Simulation summary

monoclinic FeGa2VO6 [C2/c, #15] was studied in r2SCAN+U, where its electron m* (∥ c) equals 2.1 m_e and its electron mass parallel to the b-axis equals 30 m_e.
Within r2SCAN+rVV10, orthorhombic FrSm2CuS4 [Cmcm, #63] is found to have an electron effective mass along the a axis of 0.30 m_e, an electron mass parallel to the b-axis of 1.0 m_e and an electron m* (∥ c) of 1.6 m_e.
tetragonal CsN3 [I4/mcm] was studied in r2SCAN, where its ab-plane effective electron mass equals 0.81 m_e and its electron m* (∥ c) equals 3.2 m_e.
Ba2CdZnO2Se2 [P3m1] was studied in r2SCAN, where its ab-plane effective electron mass equals 0.18 m_e and its electron m* (∥ c) equals 0.55 m_e.